{"compound": "a-Si₃N₄ with 4.3 NH₂/nm² and 4.3 NH/nm²", "system": "H2O adsorbed on a full inhibitor layer of trichloro(propyl)silane (bound by Si(nPr)Cl3 + H* → SiC3H7Cl2* + HCl; 2.6 per nm²), 1.16 nm² cell, gas at 10 Pa", "method": "transition-state theory on ωB97M-V//r2SCAN+rVV10", "remark": "r2SCAN+rVV10 missed its lab check on layers' densities and losses; one patch of a glass that a learned potential made; the slab has a lower form", "base-10 logarithm of the equilibrium fractional coverage of the intact adsorbate at 250 °C, without reactions": -7.8}
{"compound": "zincblende Si₀.₅Ge₀.₅", "system": "silicon–germanium divacancy, an ordered alloy, charge +1, spin 1/2, about Cs symmetry, nucleus: Si with 3 Ge at 2.39 to 2.40 Å, with the most spin", "method": "DD-PBE0 on HSE06 geometries", "Voronoi atomic spin population ρ [electrons]": 0.378}
{"compound": "gas-phase abstraction pathway from SiH₃N(CH₃)₂ + H to SiH₃N(CH₂)(CH₃) + H₂", "method": "transition-state theory with Eckart tunneling on ωB97M-V//ωB97X-D3(BJ)", "log10 of the ratio of reaction rate to collision rate at 100 °C in the high-pressure limit": -4.1, "log10 of the ratio of reaction rate to collision rate at 200 °C in the high-pressure limit": -3.7, "log10 of the ratio of reaction rate to collision rate at 300 °C in the high-pressure limit": -3.4, "log10 of the ratio of reaction rate to collision rate at 400 °C in the high-pressure limit": -3.2}
{"compound": "amorphous InGaZnO4 (cooled at 270 K/ps)", "system": "Zn atom (bonded to 5 O at 1.92 to 2.10 Å), defect-free, quenched sample 5", "method": "HSE06 on r2SCAN geometries", "remark": "such values missed their lab check; a learned potential made the glass", "⁶⁷Zn quadrupole coupling constant (C_Q) [MHz]": 23.2}
{"compound": "polar orthorhombic (Pca21) ZrO₂ with Y on 3.12% of the cation sites and Ta on 3.12% of the cation sites", "system": "stress-free, one quasi-random Zr30YTaO64 cell", "method": "r²SCAN", "remark": "not checked against measurements", "a lattice parameter [Å]": 5.289, "b-axis length [Å]": 5.076, "lattice parameter c [Å]": 5.102}
{"compound": "single Cu adatom on bare rutile TiO2(110)", "method": "r2SCAN+rVV10", "remark": "this method missed its lab check on barriers; may depend on the cell and k-mesh; depends on the slab's thickness", "lowest hopping diffusion barrier [eV]": 0.481}
{"compound": "the gas-phase dissociative ionization e⁻ + AlMePh → AlMe⁺ + Ph + 2 e⁻", "method": "r2SCAN-D4//ωB97X-D3(BJ)", "remark": "not checked against measurements", "thermochemical threshold at 0 K [eV]": 9.97}
{"compound": "interstitial Sn in fluorinated silica glass (SiOF) containing 7% F", "system": "charge +1, mean over cells' lowest sites", "method": "r²SCAN", "remark": "this method missed its lab check; the glass is a bond-switching model", "NN distance around Sn [Å]": 2.48}
{"compound": "Cu(iPr-amd) adsorbed on Al-terminated θ-CuAl2(001)", "system": "iPr-amd: N,N'-diisopropylacetamidinate", "method": "detailed balance with unit sticking on RPBE//rev-vdW-DF2", "remark": "the same calculation in rev-vdW-DF2 missed its lab check on binding energies", "log10(kd/s⁻¹) for desorption at 200 °C": -9.6, "log10(kd/s⁻¹) for desorption at 300 °C": -4.5, "log10(kd/s⁻¹) for desorption at 400 °C": -0.9}
{"compound": "acetic acid adsorbed on bare Mo(110)", "system": "coverage 0.89 per nm², intact", "method": "r2SCAN+rVV10", "surface preparation energy (distortion to the adsorption geometry) [eV]": 0.21, "adsorbate preparation energy [eV]": 3.71, "E_int between the deformed adsorbate and surface [eV]": -5.86, "ΔEc,nl on adsorption (nonlocal dispersion term) [eV]": -0.40}
{"compound": "gaseous NiBr2⁺", "system": "doublet, rearranged, cation of: nickel dibromide", "method": "ωB97X-D3(BJ)", "remark": "a ground state's spin is unsure", "shortest Ni–Br interatomic distance [Å]": 2.268, "bond angle ∠(Br–Ni–Br) [degrees]": 74}
{"compound": "amorphous HfO2 and amorphous SiO2 between TiN(001) electrodes with 1.7 more O per nm²", "system": "O atom (bonded to 1 H at 0.99 Å, 1 Si at 1.67 Å and 1 Ti at 2.19 Å; bonded to the added H; 2.1 Å into the amorphous SiO2 from the electrode's outer plane) at interstitial H (2.3 Å into the amorphous SiO2 from the electrode's outer plane) in a stack", "method": "r2SCAN ΔSCF", "remark": "atoms' shifts narrowly missed their lab check; one small model of the interface; the oxide's binding energies are probably too high", "EB(O 1s) relative to EF, calibrated to one measured peak [eV]": 533.24}
{"compound": "pristine Cu(111)", "system": "O atom (in CH3O; bonded to C, and to 3 Cu of the surface) of reacted Ge(OMe)4 (split into C3H9GeO3 (on Cu) and CH3O (on Cu)), coverage 1.14 per nm²", "method": "PBEsol ΔSCF on r2SCAN+rVV10 geometries", "remark": "not checked against measurements; other products may be lower", "core-level O 1s binding-energy shift (relative to O bonded to C and Ge in gaseous Ge(OMe)4, after adding the adsorbate-free surface's work function) [eV]": -1.90}
{"compound": "orthorhombic PtSi", "space_group": "Pnma, no. 62", "system": "isolated [001] nanowire with a diameter of 0.62 nm, made, 12 atoms per repeat, as Pt6Si6, 300 K, current along the wire", "method": "PBEsol + non-self-consistent spin-orbit coupling on rescaled r2SCAN geometries", "remark": "not checked against measurements; partly reconstructed from the ideal cut; gapped, so only thermal carriers conduct and the value is very unsure", "Sharvin conductance [G₀]": 0.122, "Sharvin conductance per unit cross section GSh/A [×10¹⁵ S/m²]": 0.0313, "ballistic conductance per unit area relative to bulk": 0.0804, "conductivity ratio σ/σ_bulk assuming equal, constant relaxation times": 0.0142}
{"compound": "cubic InAs", "space_group": "F4̄3m, no. 216", "system": "substitutional Sb on the As site, neutral, 1e20 defects/cm³", "method": "PBEsol (partly with r2SCAN force constants) + T-matrix and Boltzmann transport", "remark": "the same calculation in r2SCAN missed its lab check; the host's gap nearly or wholly closes in this functional", "phonon heat conductivity at a temperature of 200 K [W/(m K)]": 26.2, "phonon heat conductivity at a temperature of 400 K [W/(m K)]": 12.1, "phonon heat conductivity at a temperature of 600 K [W/(m K)]": 7.52}
{"compound": "gas-phase reaction SbCl2(OSiMe3) → SbCl2 + OSiMe3", "method": "PBE0-D3(BJ)", "remark": "not checked against measurements", "DH_298 (bond dissociation enthalpy) [kJ/mol]": 362.2, "ΔS_rxn at 298 K and 1 bar [J/(mol K)]": 185}
{"compound": "amorphous SiO₂ surface bearing 4.1 OH groups per nm²", "system": "Mo(CO)6 adsorbed on a full inhibitor layer of acetic acid (bound by AcOH + OH* → C2H3O2* + H2O; 3.4 per nm²), 1.45 nm² cell, gas at 10 Pa", "method": "transition-state theory on ωB97M-V//r2SCAN+rVV10", "remark": "not checked against measurements; one patch of a glass that a learned potential made; the slab has a lower form; with estimated vibrations", "base-10 logarithm of the equilibrium fractional coverage of the intact adsorbate at 250 °C, without reactions": -6.1}
{"compound": "tetragonal ZrSiO₄", "space_group": "I4₁/amd, no. 141", "system": "substitutional As on the Si site, with the pure elements as reservoirs", "method": "rev-vdW-DF2 with HSE06 band edges", "remark": "not checked against measurements", "formation energy ΔEf with the Fermi level at the center of the bandgap [eV]": 5.79, "thermodynamically stable charge state at EF = E_VBM + Eg/2 [e]": 1}
{"compound": "gas-phase reaction CH3CH2SH + Si(CH3)(OSiH3)3 → CH4 + Si(OSiH3)3(SCH2CH3)", "system": "second reactant: a molecular model of a methyl; surface modeled: a low-k organosilicate", "method": "ωB97M-V//ωB97X-D3(BJ)", "remark": "not checked against measurements", "molar reaction enthalpy ΔrH at T = 298 K [kJ/mol]": -51.6, "ΔG_rxn (100 °C, 1 bar) [kJ/mol]": -37.0, "ΔG_rxn (200 °C, 1 bar) [kJ/mol]": -32.0, "ΔG_rxn (300 °C, 1 bar) [kJ/mol]": -26.6, "ΔG_rxn (400 °C, 1 bar) [kJ/mol]": -21.0}
{"compound": "tetragonal Na₂Au", "space_group": "I4/mcm, no. 140", "system": "r2SCAN structure", "method": "r2SCAN + spin-orbit coupling + Boltzmann transport with a constant mean free path", "remark": "the same calculation in r2SCAN missed its lab check; so anisotropic that a polycrystal's value can lie far from the mean", "nH(295 K) from the magnitude of the mean Hall coefficient [×10²² cm⁻³]": 4.03, "μH(295 K) per nm of mean free path [cm²/Vs]": 0.972}
{"compound": "glassy AlF₃", "system": "reaction Al* + F* + SiH4(g) → AlH* + SiH3F(g) at a top Al atom (originally bonded to 5 F), 1.39 nm² cell", "method": "r2SCAN+rVV10", "remark": "not checked against measurements; one site of one small amorphous model", "ligand uptake energy (negative = exothermic) [eV]": 0.65}
{"compound": "transition state of the gas-phase abstraction Rh(Me-amd)(CO)2 + H → Rh(CH3NC(CH2)NCH3)(CO)2 + H2", "system": "doublet path; Me-amd: N,N'-dimethylacetamidinate", "method": "ωB97X-D3(BJ)", "magnitude of the imaginary wavenumber [1/cm]": 1500, "total Hirshfeld charge of the reactant 1 fragment [e]": 0.00, "spin density summed over the first reactant's atoms": 0.56}
{"compound": "unsupported 3-cation-layer HfO₂ (011) slab cleaved from the antipolar Pbca phase", "system": "indexed on a 10.0 × 5.2 × 5.0 Å cell, bare", "method": "r2SCAN+rVV10", "remark": "not checked against measurements; the film left that phase as it relaxed, and what it became depends on the search", "surface excess energy per unit area relative to the parent crystal, averaged over both sides [J/m²]": 1.684, "energy with respect to the bulk monoclinic (P21/c) phase [meV per cation]": 1291.7, "magnitude of the vacuum-level offset between the two faces [eV]": 0.00}
{"compound": "the reaction Rh(CH2CHCHCH2)Cp(g) + 25/2 H2(g) → Rh(s) + 9 CH4(g)", "method": "ωB97M-V with measured sublimation enthalpies", "remark": "this method missed its lab check", "reaction enthalpy ΔH at T = 298 K [eV]": -10.45}
{"compound": "gas-phase dissociative electron attachment e⁻ + GeH2Et → GeH2 + C2H5⁻", "method": "ωB97M-V//ωB97X-D3(BJ)", "remark": "not checked against measurements", "thermochemical threshold at 0 K [eV]": 2.17}
{"compound": "CN(ads) → C(ads) + N(ads) on W(110)", "method": "r2SCAN+rVV10//rev-vdW-DF2", "remark": "not checked against measurements", "surface reaction energy ΔE, each adsorbate in its own cell [eV]": -0.75}
{"compound": "reaction H2* → 2 H* on Ru(0001) precovered with 2.5 chd per nm²", "system": "1.59 nm² cell, chd: 1,3-cyclohexadiene", "method": "RPBE//rev-vdW-DF2", "remark": "an adsorbed state may be short-lived", "ETS − EIS, with the adsorbed reactant as initial state [eV]": 0.02}
{"compound": "gas-phase reaction SiH3Me + NH3 → SiH3(NH2) + CH4", "method": "ωB97M-V//PBE0-D3(BJ)", "remark": "not checked against measurements; the barrier from the reactants' complex may be much higher", "enthalpy of activation at 298 K (one step, relative to separated reactants) [kJ/mol]": 205.8, "Gibbs free energy of activation at 298 K and 1 bar (one step, relative to separated reactants) [kJ/mol]": 246, "Gibbs free energy of activation at 500 K and 1 bar (one step, relative to separated reactants) [kJ/mol]": 274, "Gibbs free energy of activation at 700 K and 1 bar (one step, relative to separated reactants) [kJ/mol]": 301}
{"compound": "wurtzite AlN with 2.08% B on the cation sublattice", "system": "stress-free, one quasi-random Al47BN48 cell, single domain", "method": "r²SCAN", "remark": "the same calculation in r2SCAN+rVV10 missed its lab check", "piezoelectric tensor component d33 [pm/V]": 4.8, "piezoelectric tensor component d31 [pm/V]": -2.0, "piezoelectric tensor component d15 [pm/V]": -2.2, "d33,f of a substrate-clamped film along the c axis [pm/V]": 3.72}
{"compound": "elementary step *SiH₂N(C(CH₃)(NCH₃))(CH₃) → *SiHN(C(CH₃)(NCH₃))(CH₃) + *H over IrSi(011) (Si-terminated, cell with b < a < c)", "method": "rev-vdW-DF2", "remark": "the saddle has no imaginary mode on a rigid slab; the barrier may be too low, as DFT didn't follow the whole path", "Si–H distance in the transition state, breaking bond [Å]": 2.29, "q_Bader(ads) at the TS [e]": 0.51, "ZPE correction to the forward barrier [eV]": -0.05}
{"compound": "disordered RuO₂ layer on Ru(0001), with 3.8 OH per nm² (a model of ruthenium's native oxide)", "system": "tricarbonyl(trimethylenemethane)ruthenium adsorbed on a full inhibitor layer of butanethiol (bound by BuSH + OH* → C4H9S* + H2O; 3.8 per nm²), less one molecule per cell,, 1.57 nm² cell, gas at 10 Pa", "method": "transition-state theory on rev-vdW-DF2//r2SCAN+rVV10", "remark": "not checked against measurements; its electronic state is in doubt; one patch of a glass that a learned potential made; the reference layer relaxed to a lower form; with estimated vibrations", "base-10 logarithm of the equilibrium fractional coverage of the intact adsorbate at 250 °C, without reactions": -9.7}
{"compound": "Ta", "space_group": "Im-3m", "system": "Bi on Ta's site at the top of the slip by 1/2[1-11] on (110)", "method": "r²SCAN", "remark": "not checked against measurements", "E_seg at the site nearest the fault plane, negative for binding [eV]": -0.122, "change in fault energy per 1% of sites, estimated for a dilute random solid solution [mJ/m²]": 9.7}